First-principles data

- DyMnOs in Imma: r2SCAN formation energy -0.3 eV/atom
- Cu16Fe8Si7AsSe32 in C2: r2SCAN formation energy -0.3 eV/atom
- NaNd3MnTi3O12 in P1: HSE06 formation energy -3.1 eV/atom
- η-carbide-type Ti3Zn3O: r2SCAN formation energy -1.0 eV/atom
- Ni47PdCu16 in I4/mmm: r2SCAN formation energy 0.1 eV/atom
- ZrTa2C2 in Immm: r2SCAN formation energy -0.8 eV/atom
- MoGeAs in C2/m: r2SCAN formation energy -0.2 eV/atom
- Y2Ru in Pnma, no spin: r2SCAN formation energy -0.3 eV/atom
- rubidium metatitanate in Cmcm, spin polarization neglected: r2SCAN+rVV10 formation energy -2.7 eV/atom
- Na3HfNbSi3O12 in Cc: r2SCAN+rVV10 formation energy -3.0 eV/atom
- Zn2Ge3O8 in P4332: HSE06 formation energy -1.7 eV/atom
- CaLaIr4Ga4 in P4/mmm: r2SCAN formation energy -0.7 eV/atom
- Mg24ScAl15N32 in P1: r2SCANh formation energy -1.1 eV/atom
- hexagonal Sc3In in P63/mmc: r2SCAN formation energy -0.4 eV/atom
- Ra4SnSiS8 in Pmc21: r2SCAN+rVV10 formation energy -1.7 eV/atom
- Mg2CdTeO6 in R3: HSE06 formation energy -1.8 eV/atom
- GdNiRh in Imma: r2SCAN formation energy -0.6 eV/atom
- La2Zr3Ge4 in Pnma: r2SCAN formation energy -0.9 eV/atom
- KCdI3 in C2/c: HSE06 formation energy -1.1 eV/atom
- Nb5In2 in C2/m: r2SCAN+rVV10 formation energy 0.0 eV/atom
- Ca2AgGaTe4 in I-42m: r2SCAN+rVV10 formation energy -0.9 eV/atom
- D019 WIr3 in P63/mmc: PBEsol formation energy -0.4 eV/atom
- Zr3TaSe8 in P-3m1: r2SCAN+D4 formation energy -1.4 eV/atom
- SmRh3Ge2 in Imma: r2SCAN formation energy -0.9 eV/atom